Simulation summary

Q: What does PBE0-D3(BJ) on r2SCAN+rVV10 geometries give for the reaction Ti-O + H2O → Ti-OH + H-O of one molecule with one Ti-O bond in amorphous TiSi2O6 (at one 1.75 Å bond picked for a low transition state, with the attacked Ti bonded to 4 O, and the leaving O to 2 Ti at an angle of 99° to the bond) (remark: not checked against measurements; a learned potential made the glass; other bonds change too; the search is unsure in glasses with a metal; counted from a lower form of the glass)?
A: The insertion energy of the intact molecule from the gas phase to a site beside the bond in the empty glass is -1.21 eV.